β-Ta [P42/mnm, No. 136], (310) surface plane by r²SCAN => electron work function 4.1 eV [observed: Ta (Im-3m): work function = 4.12 eV (thermionic cathode material)]
hexagonal AcPtSb [P63/mmc, No. 194], (0001) surface plane by r²SCAN => electron work function 2.0 eV
cubic Li2MgAg [Fm-3m, No. 225], (111) surface plane by r²SCAN => electron work function 3.3 eV
orthorhombic Li2Pd2H3 [Cmmm, No. 65], (100) surface plane by r²SCAN => electron work function 3.1 eV
hexagonal LaS [P63/mmc, No. 194], (10-10) surface plane by r²SCAN => electron work function 3.1 eV [observed: LaS (phase not stated): work function = 4.15 eV (1700 K, thermionic emission)]
trigonal Sc4TiGe2Nb2N10 [P-3m1, No. 164], (0001) surface plane by r²SCAN => electron work function 4.9 eV
tetragonal CaAu2Si2 [I4/mmm, No. 139], (102) surface plane by GGA-PBEsol => electron work function 4.0 eV
monoclinic BiP [C2/m, No. 12], (10-1) surface plane by GGA-PBEsol => electron work function 4.3 eV
BaPb [Cmcm], (010) surface by r²SCAN => electron work function 1.9 eV
tetragonal Sc4BS3 [I4/mmm, No. 139], (100) surface plane by r²SCAN => electron work function 3.2 eV
tetragonal Sc4TaN5 [I4/m, No. 87], (310) surface plane by r²SCAN => electron work function 2.1 eV
orthorhombic Sc6Ag5 [Immm, No. 71], (100) surface plane by r²SCAN => electron work function 3.6 eV
orthorhombic Ga [Pnnm, No. 58], (100) surface plane by GGA-PBEsol => electron work function 4.1 eV [observed: Ga (Cmce): work function = 4.2 eV (metallic)]
tetragonal TiAl4 [I4/m, No. 87], (110) surface plane by r²SCAN => electron work function 3.9 eV
tetragonal Ba4ZnGaN4 [I41/amd, No. 141], (100) surface plane by r2SCAN+rVV10 => electron work function 2.0 eV
Ge3Te4 [R-3m], (0001) surface by r2SCAN+rVV10 => electron work function 4.9 eV
monoclinic Sc5Si2S3 [C2/m, No. 12], (010) surface plane by r²SCAN => electron work function 3.7 eV
hexagonal LaIr3B2 [P6/mmm, No. 191], (11-21) surface plane by r²SCAN => electron work function 3.9 eV
orthorhombic HfTi2O [Cmmm, No. 65], (100) surface plane by r²SCAN => electron work function 4.0 eV
orthorhombic RhGa3 [Cmcm, No. 63], (110) surface plane by r²SCAN => electron work function 4.4 eV
Ti2VTc [Fm-3m], (311) surface by r²SCAN => electron work function 3.5 eV
orthorhombic Cu6Zn6Al [Fmm2, No. 42], (100) surface plane by r²SCAN => electron work function 4.7 eV
trigonal Sc6O5N [P-3m1, No. 164], (01-14) surface plane by r²SCAN => electron work function 2.2 eV
orthorhombic TaW2B [Cmcm, No. 63], (113) surface plane by r²SCAN => electron work function 4.4 eV